Cl in place of Al at the NiAl(110)/AlN(0001̄) (wurtzite, N-terminated) coincidence interface, interfacial solute density of one atom per 0.93 nm², 8:11 surface cells in coincidence at 12.4°, AlN side strained by 3.7% and -2.7% | RPBE (remark: the same calculation in r2SCAN missed its lab check; an idealized interface, with no sites tried inside the AlN; the conductor would break within itself first) | Rice-Wang change in the work of separation per solute atom (negative if embrittling) (solute on the NiAl fracture surface) -2.80 eV
Mo dopant at the fcc-Cu Σ27[11̄0](115) STGB, solute coverage of one atom per 1.00 nm² | RPBE (remark: only its sign in r2SCAN was checked against measurements) | Rice-Wang change in the work of separation per solute atom (negative if embrittling) (solute at its most stable site on either fracture surface) 0.12 eV
Hf at the coincidence interface of Cu(111) with N-terminated WC-type TaN(0001), one solute atom per 0.66 nm², matched at 4:3 surface cells, rotated by 30°, TaN strained by -0.6% and -0.6% | PBEsol (remark: the same calculation in r2SCAN missed its lab check; an idealized interface, with no sites tried inside the TaN; may depend strongly on the coverage; the two sides sheared, so it depends on the coverage; the fracture surfaces are metastable) | Rice-Wang change in the work of separation per solute atom (negative if embrittling) (solute on the TaN fracture surface) -0.88 eV
Y in hcp Ru at the symmetric tilt grain boundary with boundary plane (101̄2) and rotation axis [12̄10], solute coverage of one atom per 0.69 nm² | r2SCAN (remark: only its sign was checked against measurements) | Rice-Wang change in the work of separation per solute atom (negative if embrittling) (solute at its most stable site on either fracture surface) -2.48 eV | change in the work of separation per area (solute at its most stable site on either fracture surface) -0.58 J/m²
W substituting for Si at the coincidence interface of C54 TiSi2(001) with Ru(0001), one solute atom per 0.79 nm², matched at 1:3 surface cells, rotated by 29.9°, Ru strained by 2% and 1.4%, with a the shortest axis and c the longest | RPBE (remark: the same calculation in r2SCAN missed its lab check; an idealized interface, with no sites tried inside the Ru; the conductor would break within itself first) | Rice-Wang change in the work of separation per solute atom (negative if embrittling) (solute on the TiSi2 fracture surface) -0.74 eV
Mg substituting for Al at the coincidence interface of Al-terminated θ-CuAl2(001) with two sheets of graphene, one solute per 1.08 nm² of interface, 3:20 surface-cell match, rotation angle 15°, graphene under 3.5% and -0.4% in-plane strain | RPBE+D4 (remark: the same calculation in r2SCAN missed its lab check; an idealized interface, with no sites tried inside the graphene; its dispersion energy is unsure; its electronic state is unsure) | Rice-Wang change in the work of separation per solute atom (negative if embrittling) (solute on the graphene fracture surface) 2.34 eV
Mo(110)/bcc-Ta(110) (coincidence interface, interfacial solute: Ge), A = 0.63 nm² per solute, coincidence lattice of 9:8 surface meshes, azimuthal rotation 19.5°, Ta strained by 1.1% and 1.1% | RPBE (remark: the same calculation in r2SCAN missed its lab check; an idealized interface, with no sites tried inside the Ta; an atom of the conductor has entered the other material) | Rice-Wang change in the work of separation per solute atom (negative if embrittling) (solute on the Ta fracture surface) -1.16 eV
copper on Sc sites in the Al₃Sc(111) / Ta-terminated WC-type TaN(0001) coincidence interface, interfacial solute density of one atom per 0.87 nm², 1:4 surface cells in coincidence at 0°, TaN side strained by -1.6% and -1.6% | PBEsol (remark: the same calculation in r2SCAN missed its lab check; an idealized interface, with no sites tried inside the TaN; the conductor would break within itself first) | Rice-Wang change in the work of separation per solute atom (negative if embrittling) (solute on the Al3Sc fracture surface) 0.07 eV
copper substituted for silicon at the coincidence interface between silicon-terminated CoSi₂(111) and nitrogen-terminated WC-structured TaN(0001), interfacial solute density of one atom per 0.86 nm², 7:12 surface cells in coincidence at 10.9°, TaN side strained by -2.2% and -2.2% | r2SCAN (remark: this method missed its lab check; an idealized interface, with no sites tried inside the TaN; a lower structure may exist; the clean interface may be only metastable; the conductor would break within itself first; the fracture surfaces are metastable) | Rice-Wang change in the work of separation per solute atom (negative if embrittling) (solute on the CoSi2 fracture surface) 0.77 eV | change in the work of separation per area (solute on the CoSi2 fracture surface) 0.14 J/m²
Si substituting for Sc at the coincidence interface of Al3Sc(111) with Si-terminated 3C-SiC(111), interfacial solute density of one atom per 1.16 nm², 4:13 surface cells in coincidence at 13.9°, SiC side strained by 4.1% and 4.1% | RPBE (remark: the same calculation in r2SCAN missed its lab check; an idealized interface, with no sites tried inside the SiC; the conductor would break within itself first) | Rice-Wang change in the work of separation per solute atom (negative if embrittling) (solute on the Al3Sc fracture surface) 0.72 eV
Mo at the Rh/TaN coincidence phase boundary, (111) plane of Rh against the Ta-terminated (0001) plane of WC-type TaN, interfacial solute density of one atom per 1.00 nm², 16:13 surface cells in coincidence at 13.9°, TaN side strained by 1.5% and 1.5% | RPBE (remark: the same calculation in r2SCAN missed its lab check; an idealized interface, with no sites tried inside the TaN; the conductor would break within itself first) | Rice-Wang change in the work of separation per solute atom (negative if embrittling) (solute on the TaN fracture surface) 1.41 eV
Ni substituting for Si at the (131) twin boundary in C54 TiSi2, one solute atom per 0.73 nm², with a the shortest axis and c the longest | RPBE (remark: not checked against measurements) | Rice-Wang change in the work of separation per solute atom (negative if embrittling) (solute left where the cleavage finds it) 0.55 eV
Sb occupying an interfacial Si site in the coincidence-matched Si-terminated CoSi₂(111)/Ti(0001) heterostructure, A = 0.86 nm² per solute, coincidence lattice of 7:12 surface meshes, azimuthal rotation 10.9°, Ti strained by -2.2% and -2.2% | PBEsol (remark: the same calculation in r2SCAN missed its lab check; an idealized interface, with no sites tried inside the Ti; the partner has distorted; the fracture surfaces are metastable; the interface was relaxed in a higher electronic state; the conductor would break within itself first) | Rice-Wang change in the work of separation per solute atom (negative if embrittling) (solute on the CoSi2 fracture surface) -1.52 eV
Co substituting for Ru at the Σ5 (210)[001] symmetric tilt grain boundary in CsCl-type RuAl, one solute atom per 1.19 nm² | RPBE (remark: not checked against measurements) | Rice-Wang change in the work of separation per solute atom (negative if embrittling) (solute at its most stable site on either fracture surface) -0.20 eV
Au at the bcc-Mo Σ17 (530)[001] symmetric tilt grain boundary, solute coverage of one atom per 0.87 nm² | RPBE (remark: only its sign in r2SCAN was checked against measurements) | Rice-Wang change in the work of separation per solute atom (negative if embrittling) (solute at its most stable site on either fracture surface) -1.50 eV
Ti on the Co site at the CSL interface between Si-terminated CoSi₂(111) and Ru(0001), A = 0.86 nm² per solute, coincidence lattice of 7:13 surface meshes, azimuthal rotation 5.2°, Ru strained by 2% and 2% | r2SCAN (remark: this method missed its lab check; an idealized interface, with no sites tried inside the Ru; the conductor would break within itself first) | Rice-Wang change in the work of separation per solute atom (negative if embrittling) (solute on the Ru fracture surface) 0.72 eV | change in the work of separation per area (solute on the Ru fracture surface) 0.13 J/m²